Simulation summary

Compound & Symmetry & System & Theory & Remark & Prelogarithmic elastic factor [eV/Å] & Excess volume per unit length (mean of the In and N cores) [Å³/Å] \\
\hline
InN & No. 186 & Frank-Shockley partial with b = 1/6⟨20-23⟩, b = 1/6⟨2-203⟩, line direction ⟨11-20⟩, stacking fault on (0001), lowest-energy core structure found, dislocation dipole array with core separation 15 Å & r2SCAN & not checked against measurements & 0.524 & 0.6 \\